Calculated properties

## vacuum-separated Hf0.5Zr0.5O2 (100) slab containing 8 cation planes and constructed from the tetragonal structure (space group P42/nmc), hkl referred to a 3.6×3.6×5.2 Å cell, Hf/Zr alternating planes, each face with 1 × (2 N for 3 O) per 37 Å²
LDA on r²SCAN+rVV10 geometries results
remark: not checked against measurements; it may have no barrier to the lower form; only metastable
surface formation energy (mean of both faces, relative to the crystal and free NH3 and H2O at 0 K): 3.66 J m-2
formation energy relative to bulk monoclinic P21/c and gas-phase NH3 and H2O at 0 K: 1144.6 meV per cation
absolute value of the vacuum-level discontinuity across the film: 0.26 eV

## rock-salt lead selenide, Ir on the Pb site (IrPb)
DD-RSH-CAM results
remark: this method missed its lab check
most positive stable charge: 1 e
lowest stable charge state q: 0.00 e

## clean AlAs (110), reaction Te (adatom) + As (top layer) → Te (top layer) + As (adatom) (an adatom's exchange into the top layer), lateral cell area of 1.36 nm²
RPBE//r²SCAN+rVV10 results
remark: not checked against measurements
barrier height: 0.80 eV
reverse reaction barrier: 0.65 eV

## bixbyite In2O3 (Ia-3), Au on In's site, S6-symmetric In site, neutral, 1e20 defects/cm³
r²SCAN + T-matrix and Boltzmann transport results
remark: this method missed its lab check
lattice thermal conductivity κL at 300 K for a boundary mean free path of 20 nm: 3.49 W/m-K
lattice thermal conductivity κL at 300 K for a boundary mean free path of 100 nm: 5.65 W/m-K
lattice thermal conductivity κL at 300 K for a boundary mean free path of 1000 nm: 9.36 W/m-K

## beta-silicon nitride, Fe at an interstitial site (Fe_i), charge state +2, 4 unpaired electrons, free-carrier scattering neglected, defect concentration 1 × 10²⁰ cm⁻³, T = 300 K, RTA
r²SCAN + T-matrix and Boltzmann transport results
remark: this method missed its lab check on dopants that give free carriers; the defect's scattering is probably a little low; leaves out scattering by the defect's spin or reorientation; this method makes the pure crystal's conductivity far too high; rough, as an atom is too loosely held to be harmonic
frequency below which phonons carry 50% of the heat: 4.9 THz
phonon mean free path (MFP) at which cumulative κ reaches 50% of the total: 160 nm

## niobium (Im-3m), Ir at an interstitial site (Ir_i)
r²SCAN results
Ir Bader charge: -1.89 e
magnetic moment on the Ir atom: 0 Bohr magnetons
Ω_rel: 24.7 Å^3
d_min(Ir-Nb): 2.36 Å

## amorphous ternary oxide containing indium and gallium in a mole ratio of 1 to 1, O atom (of a hydroxyl; neighbours In at 2.16 Å (which has 5 O), In at 2.36 Å (6 O); H at 0.976 Å; 0.98 Å from the defect) at interstitial H (charge +1; as a hydroxyl; nearest metals In at 2.6 Å, In at 2.6 Å, In at 3.0 Å, In at 3.4 Å and In at 3.4 Å), 1 eV broadening applied, energy calibrant: measured ZnO peak
r²SCAN with a full core hole results
remark: not checked against measurements; a learned potential made the glass
O K-edge XAS peak cross-section (1st of 2 peaks): 1.41 Mb
peak absorption cross section at the oxygen K edge (2nd peak out of 2): 0.92 Mb

## Si4O5N2/Si(001), Si atom (bonded to 1 O at 1.61 Å, 2 N at 1.74 to 1.76 Å and 1 Cl at 2.04 Å; bonded to the added Cl; 1.8 Å into the amorphous Si4O5N2 from the interface) at a Si dangling bond (backed by two N and one O) with added Cl (charge 0; 2.3 Å into the amorphous Si4O5N2 from the interface) in a stack
HSE06 ΔSCF results
remark: atoms' shifts narrowly missed their lab check; one small model of the interface; the frozen core made Si's shifts 12% too large in test molecules; includes this model's interface dipole
binding-energy shift of the Si 2p photoemission line from its mean position in the defect-free Si interior: 3.44 eV

## a-InGaZnO (In:Ga:Zn = 2:3:1), In atom (bonded to 6 O; 2.86 Å from the defect) at interstitial H (charge -1; as a hydroxyl; nearest metals In at 2.6 Å, Ga at 2.8 Å, In at 2.9 Å, Ga at 3.0 Å and In at 3.1 Å)
r²SCAN results
remark: such values missed their lab check, which had only other elements; a learned potential made the glass; metals trap two of the electrons, and in HSE06 such forms are almost never as stable as charge +1; includes a lasting rearrangement of the glass
C_Q(¹¹⁵In): 232 MHz
quadrupolar asymmetry: 0.60

## wurtzite aluminum nitride, C on the Al site (CAl), M_tot = 1 μ_B at q = 0, M_tot = 0 μ_B at q = -1
HISS results
remark: from an extrapolated curve; such barriers missed their lab check, and real ones can be far lower
ΔEb for hole capture, q = -1 (classical, from potential energy curves along the configuration coordinate): 1.47 eV

## the gas-phase oxygen transfer Ir(hfac)(CO)2 + N2O → IrO(hfac)(CO)2 + N2, hfac: hexafluoroacetylacetonate
ωB97M-V//ωB97X-D3(BJ) results
Eckart tunnelling factor κ at 100 °C for the highest TS: 1.4
Eckart tunnelling factor κ at 200 °C for the highest TS: 1.2
Eckart tunnelling factor κ at 300 °C for the highest TS: 1.2
Eckart tunnelling factor κ at 400 °C for the highest TS: 1.1

## fluorinated (110) surface of rutile SnO2 bearing 9.3 F atoms per nm², ligand transfer F* + TiCl4 → Cl* + TiFCl3, which hands Cl to a top Sn atom (originally bonded to 5 O and 1 F), A = 1.29 nm² per surface cell
rev-vdW-DF2//r²SCAN+rVV10 results
remark: not checked against measurements; its electronic state is in doubt; sensitive to the slab's thickness
energy of the most strongly bound state found relative to the separated reactants: -0.93 eV
reaction energy from the deepest bound state found to the separated products: 0.47 eV

## monoclinic gallium oxide, F on the O site next to Fe on the Ga site (FO–FeGa), charge 0, spin 2, on the O site with 3 Ga at a mean 1.91 Å and the Ga site with 6 O at a mean 2.00 Å, about C1 symmetry, nucleus: Fe with 5 O at 1.98 to 2.19 Å and 1 F at 2.26 Å, part of the defect and with the most spin
DD-PBE0 on HSE06 geometries results
remark: transition-metal guests' couplings missed their lab check; the orbital term is left out, and may be large
⁵⁷Fe Fermi contact coupling: -19.7 MHz
anisotropic ⁵⁷Fe hyperfine coupling constant b (A∥ = a + 2b): 5.91 MHz

## diamond (carbon), substitutional Al dopant next to a substitutional Si dopant (AlC–SiC), net charge +1 e
r²SCAN results
remark: such values missed their lab check; one k-point can split like atoms by about 0.3 eV
initial-state chemical shift of the C 1s binding energy with respect to the defect-free host, averaged over 3 atoms located 3.0 Å from the center of the defect: 1.89 eV
initial-state chemical shift of the C 1s binding energy with respect to the defect-free host, averaged over 2 atoms located 4.0 Å from the center of the defect: 1.07 eV

## hafnon (hafnium silicate), N on the O site next to antisite Si on the Hf sublattice (NO–SiHf), net charge +3 e
r²SCAN results
Bader charge on a single O atom at 2.7 Å from the defect centre: -1.55 e
Bader charge on a single O atom at 2.9 Å from the defect centre: -1.59 e
Bader charge on a single Si atom at 3.1 Å from the defect centre: 3.17 e
Bader charge on a single Hf atom at 3.1 Å from the defect centre: 2.73 e
Bader charge on a single O atom at 3.3 Å from the defect centre: -1.48 e
mean Bader charge on 2 O atoms at 3.7 Å from the defect centre: -1.47 e

## a-Ta2O5 (4.7 OH/nm²), C atom (in C6H17HfN2O; bonded to 3 H and C; one of 2 alike) of the adsorbed product of the step O-Hf(NEtMe)3* + H2O → O-Hf(NEtMe)2(OH)* + HNEtMe (earlier: Hf(NEtMe)4 binds at O-H and loses NEtMe as HNEtMe), areal coverage of 0.79 per square nanometer
PBEsol ΔSCF on r²SCAN+rVV10 geometries results
remark: not checked against measurements; one small patch, and a learned potential made the glass; the surface is metastable, as it has a lower form; the product may have lower forms
C 1s CLS (ref.: C bonded to 3 H and 1 C in gaseous Hf(NMeEt)4): -0.77 eV

## alpha-Al2O3 (R-3c), C on Al's site next to a vacancy of Al, charge +2, C1 but nearly C3 symmetry, local vibrational mode: the highest of 3
HSE06 at r²SCAN's lattice results
remark: its lab check passed, but had no case like this; the ground state's spin is unsure
ω_harm: 1507 cm⁻¹

## the reactant complex of the gas-phase ligand exchange RuF5 + TiCl4 → RuClF4 + TiCl3F, quartet
ωB97X-D3(BJ) results
Ti–F distance (bond formed in the reaction): 3.19 Å
Mayer bond order of the new Ti–F bond made by the reaction: 0.00

## EtSH adsorbed on hydroxylated MgO(111), with 13.1 bridging OH per nm², molecularly adsorbed at 1.09 per nm²
ωB97M-V//r²SCAN+rVV10 results
remark: not checked against measurements
E_slab+ads − E_slab − E_ads,free: -0.44 eV

## Al substituting for Ga near the a-Al2O3/a-InGaZnO4 interface, 2.2 Å from interface 1 in a-InGaZnO4, coordinated by 5 O
HSE06 results
remark: one site in one model
net spin moment, q = +2: 0.00 Bohr magnetons
nearest-neighbor distance of the Al atom, to O, charge state +2: 1.724 Å
intrinsic atomic orbital charge, Al atom, q = +2: 1.24 e

## the reaction Cu(hfac)(cod)* → Cu(cyclo[CCH2CH2CHCHCH2CH2CH])(hfac)* + H* on Al-terminated θ-CuAl2(001) precovered with 1.6 hfac per nm², 1.83 nm² cell, cod: 1,5-cyclooctadiene, hfac: hexafluoroacetylacetonate
harmonic transition-state theory on rev-vdW-DF2 results
remark: this method missed its lab check on clean surfaces' barriers; the barrier may be far too high, as the path may not begin at the reactant's lowest pose; the surface itself rearranges; the layer rearranges into a higher form than its reference, and a lower one may exist; may be too fast, as any rise to the separated fragments isn't counted
log10 of the unblocked reaction probability per gas-surface encounter at 300 °C (no blocking by the layer): -0.1

## Cl substituting for N at the (11-21) twin boundary in WC-type TaN, one solute atom per 0.66 nm²
RPBE results
remark: not checked against measurements
Rice-Wang strengthening energy per solute atom (positive = strengthening, negative = embrittling), solute left at its as-cleaved site: -4.39 eV

## (101) surface of α-cristobalite SiO2 with 4.9 Q³ silanols per nm², reaction O-SiH3* + H2Se → O-SiH2(SeH)* + H2 (co-reactant's ligand exchange; following O-H* + SiH3(NiPr2) → O-SiH3* + HNiPr2; the grafted Si is bonded to one O of the surface), lateral cell size 1.63 nm²
transition-state theory on HSE06-D3(BJ)//r²SCAN+rVV10 results
remark: r2SCAN+rVV10 missed its lab check on barriers
log10 of the barrier-crossing rate in s⁻¹ per vacant site from the gas phase at 100 °C and 1 Torr: -15.7
log10 of the barrier-crossing rate in s⁻¹ per vacant site from the gas phase at 200 °C and 1 Torr: -12.1
log10 of the barrier-crossing rate in s⁻¹ per vacant site from the gas phase at 300 °C and 1 Torr: -9.8
log10 of the barrier-crossing rate in s⁻¹ per vacant site from the gas phase at 400 °C and 1 Torr: -8.1
log10(k/s⁻¹) from the adsorbed state at 100 °C: -11.7
log10(k/s⁻¹) from the adsorbed state at 200 °C: -7.0

## silicon carbide (F-43m), C-site O impurity at the Lomer edge dislocation with Si core, Burgers vector 1/2⟨110⟩, line along ⟨110⟩, glide plane (001), core structure: 5/7 ring, one defect per 12.3 Å of line
HSE06 on r²SCAN geometries results
remark: the same calculation in r2SCAN missed its lab check in Si; the crystal between the cell's cores is strongly sheared
binding energy to the dislocation in charge state +2 (positive = attractive): 1.52 eV
binding energy to the dislocation in charge state +1 (positive = attractive): 1.79 eV
binding energy to the dislocation in charge state 0 (positive = attractive): 2.08 eV